Computed values

Calculations on the reaction SbCl3(g) → SbCl2* + Cl* (dissociative adsorption; the two halves go to the two atoms of one dimer) at whichever two nearby dimer atoms give the lowest path (bare Si and bare Si) on clean Si(001)-2x1 (2.36 nm² slab cell) with r²SCAN+rVV10 yield a length of the newly formed Sb-Si bond in the product of 2.61 Å and a length of the newly formed Cl-Si bond in the product of 2.10 Å.